Computed values

| Compound | Symmetry | Method | Result |
|---|---|---|---|
| NaSmSe₂ | R3̄m, #166 | r2SCAN+rVV10 | nearest neighbours (Sm–Se) 2.92 Å; nearest neighbours (Na–Se) 3.02 Å |
| ScZr₂N₃ | Immm, #71 | r2SCAN meta-GGA | nearest neighbours (Sc–N) 2.26 Å; nearest neighbours (Zr–N) 2.26 Å |
| Cs₂AgVS₄ | Fddd, #70 | r2SCAN+rVV10 | nearest neighbours (V–S) 2.17 Å; nearest neighbours (Ag–S) 2.50 Å; nearest neighbours (Cs–S) 3.46 Å |
| DyMnO3 | Pnma | r2SCAN+U | nearest neighbours (Mn–O) 1.91 Å; nearest neighbours (Dy–O) 2.24 Å |
| NiPtSi₂ | P2₁/m, #11 | r2SCAN meta-GGA | nearest neighbours (Ni–Si) 2.27 Å; nearest neighbours (Pt–Si) 2.42 Å |
| Ba2MoO4 | Immm | r2SCAN+U | nearest neighbours (Mo–O) 1.99 Å; nearest neighbours (Ba–O) 2.67 Å |
| Sr₂P₄O₁₂·6H₂O | P1̄, #2 | r2SCAN meta-GGA | nearest neighbours (H–O) 0.97 Å; nearest neighbours (P–O) 1.48 Å; nearest neighbours (Sr–O) 2.51 Å |
| AuBrF₆ | P2₁, #4 | r2SCAN+rVV10 | nearest neighbours (Br–F) 1.76 Å; nearest neighbours (Au–F) 1.91 Å |
| SrLaVO4 | I4mm | r2SCAN+U | nearest neighbours (V–O) 1.93 Å; nearest neighbours (La–O) 2.31 Å; nearest neighbours (Sr–O) 2.43 Å |
| Ga₄BiAs₃ | P4̄3m, #215 | r2SCAN+rVV10 | nearest neighbours (Ga–As) 2.48 Å; nearest neighbours (Ga–Bi) 2.63 Å |
| CsIn₅S₈ | C2/m, #12 | r2SCAN meta-GGA | nearest neighbours (In–S) 2.48 Å; nearest neighbours (Cs–S) 3.52 Å |
| Y₄Te₃S₄ | C2/m, #12 | r2SCAN+rVV10 | nearest neighbours (Y–S) 2.68 Å; nearest neighbours (Te–Te) 2.81 Å; nearest neighbours (Y–Te) 3.09 Å |
| ZnSO4 | Pnma | r2SCAN meta-GGA | nearest neighbours (S–O) 1.47 Å; nearest neighbours (Zn–O) 1.97 Å |
| Sr₇Nb₆O₂₁ | R3̄, #148 | r2SCAN meta-GGA | nearest neighbours (Nb–O) 1.86 Å; nearest neighbours (Sr–O) 2.56 Å |
| Zn₂AlCr₃Se₈ | R3̄m, #166 | r2SCAN meta-GGA | nearest neighbours (Zn–Se) 2.45 Å; nearest neighbours (Al–Se) 2.54 Å; nearest neighbours (Cr–Se) 2.54 Å |
| AgZnVO₄ | I4̄, #82 | r2SCAN meta-GGA | nearest neighbours (V–O) 1.72 Å; nearest neighbours (Zn–O) 1.94 Å; nearest neighbours (Ag–O) 2.35 Å |
| NaBiO₂ | C2/c, #15 | r2SCAN meta-GGA | nearest neighbours (Bi–O) 2.10 Å; nearest neighbours (Na–O) 2.39 Å |
| C14 Laves phase TaCo₂ | - | r2SCAN meta-GGA | nearest neighbours (Co–Co) 2.34 Å; nearest neighbours (Ta–Co) 2.75 Å |
| leiteite (ZnAs₂O₄) | - | r2SCAN+rVV10 | nearest neighbours (As–O) 1.76 Å; nearest neighbours (Zn–O) 1.95 Å |
| Ag₂MgSiSe₄ | I4̄2m, #121 | r2SCAN+rVV10 | nearest neighbours (Si–Se) 2.29 Å; nearest neighbours (Mg–Se) 2.60 Å; nearest neighbours (Ag–Se) 2.63 Å |
| Mn(SeO₃)₂ | P2₁/c, #14 | r2SCAN+U | nearest neighbours (Se–O) 1.71 Å; nearest neighbours (Mn–O) 1.89 Å |
| MgHgTe2 | P-4m2 | r2SCAN+rVV10 | nearest neighbours (Mg–Te) 2.78 Å; nearest neighbours (Hg–Te) 2.83 Å |
| KNaS2O7 | P-1 | r2SCAN meta-GGA | nearest neighbours (S–O) 1.44 Å; nearest neighbours (Na–O) 2.28 Å; nearest neighbours (K–O) 2.68 Å |
| AuIrS₂ | R3̄m, #166 | r2SCAN meta-GGA | nearest neighbours (Au–S) 2.30 Å; nearest neighbours (Ir–S) 2.37 Å |